crystal  space group  method  result
Y$_2$Ni$_4$IrGa$_3$  P$\bar{4}$m2  r2SCAN meta-GGA  number of electrons in occupied 4d states per Y atom 2.1; barycentre of the filled part of the Y 4d band referenced to the Fermi energy -2.72 eV; number of electrons in occupied 3d states per Ni atom 8.8; barycentre of the filled part of the Ni 3d band referenced to the Fermi energy -2.07 eV; number of electrons in occupied 5d states per Ir atom 8.1; barycentre of the filled part of the Ir 5d band referenced to the Fermi energy -3.11 eV
La$_2$ZnAl  Pmm2  r2SCAN meta-GGA  ΔE$_f$ -0.36 eV atom⁻¹
Ra2PCl  R-3m  r2SCAN+rVV10 shifted to the HSE06 gap  n(0) 2.30; clamped-ion dielectric permittivity ε(∞) 5.28; optical constant n at 589 nm 2.65; birefringence in the long-wavelength limit 0.016; birefringence at 589 nm 0.099; photon energy at which the direct absorption coefficient reaches 1 μm⁻¹ 1.90 eV
NaLi$_2$YAs$_2$  P$\bar{3}$m1  r2SCAN meta-GGA  electron effective mass m$_n$* (density of states) 1.4 m₀; N$_c$ at 300 K 3.9e+19 cm^-3; energy offset of the second conduction band from the first 1.86 eV; hole eff. mass 0.31 m₀; hole DOS mass m$_{dh}$ 0.57 m₀; effective density of states in the valence band at 300 K 1.1e+19 cm^-3
Cs2PuO2Br4  C2/m  r2SCAN+rVV10  electron effective mass along the b axis 4.2 m₀; m$_e$* along c 19 m₀
GaPaF$_6$  Fm$\bar{3}$m  r2SCAN meta-GGA  average Bader volume of Ga 23.5 Å³; average Bader volume of Pa 16.0 Å³; average Bader volume of F 18.1 Å³
NaScSn2F8  P-1  r2SCAN+rVV10 shifted to the HSE06 gap  photon energy at which the direct absorption coefficient reaches 1 μm⁻¹ 5.57 eV; calculated absorption onset relative to the band gap 0.35 eV; photon energy at which the direct absorption coefficient reaches 10 μm⁻¹ 5.70 eV; direct absorption coefficient at 589 nm 0.00 per μm; η$_{max}$ of an ideal 0.5 μm thick solar cell (direct transitions only) 0.0 %
Sc$_2$Ga$_3$Si$_2$  C2/m  r2SCAN meta-GGA  unscreened free-carrier plasma energy ħω_p 4.53 eV; lowest bare plasma energy over all polarisations 4.20 eV; position of the lowest plasmon resonance 15.27 eV; solar absorptance of an opaque sample 38 %; visible transmittance T$_{vis}$ at a film thickness of 10 nm 14 %; spectral width of the indefinite-permittivity range 0.00 eV
CaFe$_4$O$_6$  Cmcm  r2SCAN+U  m$_h$* (∥ b) 15 m₀
RhTe6Cl3  R-3c  r2SCAN+rVV10  energy separation between the two highest valence bands 0.00 eV
La$_3$HfP$_4$  Cmmm  r2SCAN meta-GGA  average La Bader charge 1.63 e; average Hf Bader charge 1.93 e; average P Bader charge -1.71 e
CsSbCl6  C2/c  r2SCAN+rVV10  occupied Cl 3p band center relative to the valence band maximum -1.33 eV